Crystal & System & Functional & Remark & Intrinsic switching field from the maximum slope of the energy path, forward [MV/cm] & Theoretical intrinsic coercivity from the steepest slope of the polarization-reversal path, backward [MV/cm] \\
\hline
polar orthorhombic (Pca21) ZrO$_{2}$ with Nd on 6.25% of the cation sites and compensating vacancies on 1.56% of the O sites & zero stress, single Zr$_{30}$Nd$_{2}$O$_{63}$ SQS, homogeneous polarization switching via the tetragonal phase & DFT (PBEsol) & the same calculation in r2SCAN+rVV10 missed its lab check; real films switch at far lower fields & 8.3 & 4.4 \\